crystal; system; theory; remark; result
Ti(N(CH3)2)2(C2H5)Cl adsorbed on Al-terminated Al3Ti(110); -; r2SCAN+rVV10//rev-vdW-DF2; the same calculation in rev-vdW-DF2 missed its lab check; formation energy (against Ti(s), CH4(g), NH3(g), HCl(g) and H2(g)) 1.11 eV
N_O in amorphous In-Ga-Zn-O (In:Ga:Zn = 1:2:1); O site with bonds to Zn (1.87, 1.91 Å) and In (1.99 Å) before defect formation, εF at the CBM, μ = ½E(N2) and ½E(O2); DFT-HSE06; "a learned potential made the glass; not checked against measurements, and a related check on crystals missed; one site in one model; includes a lasting rearrangement of the glass"; formation energy (charge +1) 5.28 eV
CH3CH2CHC adsorbed on Rh(211); -; r2SCAN+rVV10//rev-vdW-DF2; "the same calculation in rev-vdW-DF2 missed its lab check; the slab's lower magnetic state isn't used"; formation energy (against CH4(g) and H2(g)) 2.62 eV
O interstitial in an amorphous In-Ga mixed oxide (In:Ga = 1:5 by moles of metal); site-averaged, Fermi level at the conduction band minimum (n-type limit), ½O2 reference; DD-PBE0; "a learned potential made the glass; not checked against measurements, and a related check on crystals missed"; "formation energy (charge 0) 1.03 eV; formation energy (charge -2) -2.66 eV"
SiOC(CF3)(CHC(CF3)(O))* on Ir(211); -; RPBE//rev-vdW-DF2; the same calculation in rev-vdW-DF2 missed its lab check; formation energy (against H2O(g), CH4(g), SiH4(g), HF(g) and H2(g)) 8.67 eV
W(C2H5)F3 adsorbed on W(110); -; optB88-vdW//rev-vdW-DF2; the same calculation in rev-vdW-DF2 missed its lab check; formation energy (against W(s), CH4(g), HF(g) and H2(g)) -2.49 eV
peroxo species hosting self-trapped holes (charge state +2) in amorphous In-Ga-Zn-O (cation composition 2:1:2); on atoms within a few Å of an O site at the top of the valence band, originally bonded to Zn at 1.97 Å, Zn at 2.01 Å, In at 2.12 Å, In at 2.15 Å, Fermi level at the conduction band minimum, against the perfect film; HISS; "a learned potential made the glass; not checked against measurements, and a related check on crystals missed; one site in one model"; formation energy (charge +2) 4.49 eV
SiH3SiH2 adsorbed on the Mo(110) surface precovered with 1.7 × 10^14 (CH3)3CN/cm²; periodic surface cell of 1.75 square nanometres; rev-vdW-DF2; this method missed its lab check on clean surfaces; formation energy (against SiH4(g) and H2(g)) -2.38 eV
V_O near the a-Al2O3/a-In3GaZn2O8 interface; site with 1 Ga, 1 In and 1 Zn neighbors in amorphous In3GaZn2O8, 2.8 Å away from interface 2, electron chemical potential at the a-In3GaZn2O8 VBM, with respect to O2 molecules; HISS; "one site in one model; includes a wider rearrangement of the stack; not checked against measurements"; formation energy (charge 0) 3.68 eV
single N-for-O substitution in amorphous-phase InGaZnO4; O site with bonds to Ga (1.85, 1.86 Å) and Zn (2.11 Å) before defect formation, εF at the CBM, μ = ½E(N2) and ½E(O2); DFT-HSE06; "a learned potential made the glass; not checked against measurements, and a related check on crystals missed; a single hole may be bound too weakly; one site in one model"; formation energy (charge 0) 4.53 eV
interstitial Cl in amorphous In-Ga oxide (In:Ga = 1:1); at a site where it rests at charge -1 as a chloride ion, with Cl bonded to In at 2.59 Å, In at 2.60 Å, In at 2.78 Å, Fermi level at the conduction band minimum, against ½Cl2; DFT-HSE06; "a learned potential made the glass; not checked against measurements; one site in one model"; formation energy (charge -1) -0.55 eV
Si-terminated tetragonal WSi2(112) with adsorbed cyclo[CH2CH2CH2CH2CH2CH]; -; rev-vdW-DF2; this method missed its lab check; formation energy (against CH4(g) and H2(g)) 3.07 eV